{"compound": "orthorhombic CuCoGeS4", "space_group": "Imma, No. 74", "method": "DFT-r2SCAN", "one-dimensional r.m.s. amplitude of vibration of copper atoms at 298 K [Å]": 0.091, "one-dimensional r.m.s. amplitude of vibration of cobalt atoms at 298 K [Å]": 0.062, "one-dimensional r.m.s. amplitude of vibration of germanium atoms at 298 K [Å]": 0.074, "one-dimensional r.m.s. amplitude of vibration of sulfur atoms at 298 K [Å]": 0.070}
{"compound": "Fr4Br3Cl", "space_group": "Pm-3m", "method": "r2SCAN+rVV10", "one-dimensional r.m.s. amplitude of vibration of francium atoms at 298 K [Å]": 0.208, "one-dimensional r.m.s. amplitude of vibration of bromine atoms at 298 K [Å]": 0.210, "one-dimensional r.m.s. amplitude of vibration of chlorine atoms at 298 K [Å]": 0.221}
{"compound": "hexagonal Rb3OI", "space_group": "P63/mmc, No. 194", "method": "r2SCAN+rVV10", "one-dimensional r.m.s. amplitude of vibration of rubidium atoms at 298 K [Å]": 0.187, "one-dimensional r.m.s. amplitude of vibration of oxygen atoms at 298 K [Å]": 0.137, "one-dimensional r.m.s. amplitude of vibration of iodine atoms at 298 K [Å]": 0.174}
{"compound": "rhombohedral YInSe2", "space_group": "R-3m, No. 166", "method": "r2SCAN+rVV10", "one-dimensional r.m.s. amplitude of vibration of yttrium atoms at 298 K [Å]": 0.096, "one-dimensional r.m.s. amplitude of vibration of indium atoms at 298 K [Å]": 0.179, "one-dimensional r.m.s. amplitude of vibration of selenium atoms at 298 K [Å]": 0.102}
{"compound": "Ba2CaCrO6", "space_group": "Fm-3m", "method": "DFT-r2SCAN", "one-dimensional r.m.s. amplitude of vibration of barium atoms at 298 K [Å]": 0.093, "one-dimensional r.m.s. amplitude of vibration of calcium atoms at 298 K [Å]": 0.069, "one-dimensional r.m.s. amplitude of vibration of chromium atoms at 298 K [Å]": 0.068, "one-dimensional r.m.s. amplitude of vibration of oxygen atoms at 298 K [Å]": 0.102}
{"compound": "orthorhombic Al2SnO4", "space_group": "Ama2, No. 40", "method": "DFT-r2SCAN", "one-dimensional r.m.s. amplitude of vibration of aluminum atoms at 298 K [Å]": 0.079, "one-dimensional r.m.s. amplitude of vibration of tin atoms at 298 K [Å]": 0.092, "one-dimensional r.m.s. amplitude of vibration of oxygen atoms at 298 K [Å]": 0.099}
{"compound": "rhombohedral BaGdO2", "space_group": "R-3m, No. 166", "method": "DFT-r2SCAN", "one-dimensional r.m.s. amplitude of vibration of barium atoms at 298 K [Å]": 0.078, "one-dimensional r.m.s. amplitude of vibration of gadolinium atoms at 298 K [Å]": 0.069, "one-dimensional r.m.s. amplitude of vibration of oxygen atoms at 298 K [Å]": 0.083}
{"compound": "K2CuBr3", "space_group": "Pnma", "method": "r2SCAN+rVV10", "one-dimensional r.m.s. amplitude of vibration of potassium atoms at 298 K [Å]": 0.157, "one-dimensional r.m.s. amplitude of vibration of copper atoms at 298 K [Å]": 0.169, "one-dimensional r.m.s. amplitude of vibration of bromine atoms at 298 K [Å]": 0.146}